* ZnInGaO$_4$ (IGZO) (Cmcm): DFT-r2SCAN specific heat capacity at constant volume c$_V$ (T = 298 K) 0.431 J g⁻¹ K⁻¹
* AgBS$_2$ (P2$_1$): DFT-r2SCAN specific heat capacity at constant volume c$_V$ (T = 298 K) 0.437 J g⁻¹ K⁻¹
* LiMgAl$_3$H$_{12}$ (lithium magnesium alanate) (P2$_1$/c): DFT-r2SCAN specific heat capacity at constant volume c$_V$ (T = 298 K) 1.70 J g⁻¹ K⁻¹
* Cu$_2$SO$_4$ (dicopper sulfate) (Fddd): r2SCAN+rVV10 specific heat capacity at constant volume c$_V$ (T = 298 K) 0.547 J g⁻¹ K⁻¹
* Mg$_2$MnO$_4$Zn (I$\bar{4}$2m): r2SCAN+U specific heat capacity at constant volume c$_V$ (T = 298 K) 0.656 J g⁻¹ K⁻¹
* OsGa3 (P42/mnm): DFT-r2SCAN specific heat capacity at constant volume c$_V$ (T = 298 K) 0.235 J g⁻¹ K⁻¹
* YBiV2O8 (I-4m2): DFT-r2SCAN specific heat capacity at constant volume c$_V$ (T = 298 K) 0.429 J g⁻¹ K⁻¹
* LuNaP$_2$S$_6$ (P$\bar{1}$): DFT-r2SCAN specific heat capacity at constant volume c$_V$ (T = 298 K) 0.473 J g⁻¹ K⁻¹